DFT results

* rhombohedral CdHg₃Se₂Te₂ (space group R3m), same cell size and shape as Hg₃ZnSe₂Te₂: HSE12 calculated min. direct gap 0.194 eV
* cubic Cs₂KP (space group Fm3̄m): r2SCAN C11 12.14 GPa, C12 14.80 GPa, C44 12.79 GPa
* thortveitite-type scandium pyrogermanate (space group C2/m), (100) biaxial strain, ε∥ = +3%, ε⊥ = 0: HSE06+BSE exciton binding energy (lowest direct state) 0.860 eV, lowest optically allowed excitonic transition energy 5.080 eV, refractive index at 589 nm including excitonic effects 1.968 [measured: unstrained Sc2Ge2O7 (C2/m): refractive index = 1.847]
* monoclinic WV₂ (space group C2/m): r2SCAN elastic Debye temperature θD 303.6 K
* tetragonal TiZr₄HfN₆ (space group P4mm): PET-OMat-S (machine-learned potential) C44 104.8 GPa, Hill-averaged Poisson ratio 0.269, polycrystalline longitudinal elastic wave velocity vl 7.243 km s⁻¹, S-wave velocity of the polycrystalline material 4.071 km s⁻¹, elastic Debye temperature θD 593.8 K
* tetragonal Au₂RhSc (space group P4/mmm): PBEsol+SOC (remark: doubtful) average Fermi velocity 4.298 10⁵ m/s
* monoclinic SnAgSr₂ (space group C2): PBEsol near-Fermi-level density of states (DOS, window half-width ≈ 0.4 eV) 0.728 states/eV per atom, highest zone-center phonon frequency of the computed cell 141.9 cm^-1
* monoclinic CdZnBa (space group C2/m): r2SCAN+SOC mean atomic volume 28.6 Å³/atom
* monoclinic CSi₃ (space group C2/m): r2SCAN mean atomic volume 15.0 Å³/atom
* monoclinic InNaK₂I₄ (space group P2/m), [010] axis strained by +1.5%, remaining dimensions unchanged: PBEsol strain energy 0.613 meV atom⁻¹, σ_uniaxial (tensile > 0) 0.323 GPa
* tetragonal Y₂SiTe (space group I4₁/amd): PBEsol mean atomic volume 26.2 Å³/atom
* monoclinic PtHfSe₂Te₂ (space group Pm): optB88-vdW formation energy from the elements -0.74 eV per atom